DFT results

Calculations on the (100) face of NbHf4C5 in I4/m, no. 87 (film thickness 3.6 Å) with HSE06 (remark: doubtful: it includes the strain energy of another functional's geometry) yield a surface energy of 2.83 J/m2.
With LDA, we obtain for the (10-10) face of Zr6CN2 in P-31m, no. 162 (film thickness 9.8 Å) (remark: doubtful: it includes the strain energy of another functional's geometry) a surface energy of 2.19 J/m2.
Calculations on the (100) face of RuMg3 in I4/mmm, no. 139 (film thickness 8.2 Å) with HSE06 (remark: doubtful: it includes the strain energy of another functional's geometry) yield a surface energy of 1.03 J/m2.
Calculations on the (010) surface of Sc5ZrSb6 in C2/m (12.3 Å film) with PET-MAD-S 1.6 (machine-learned potential) yield a surface energy of 1.07 J/m2.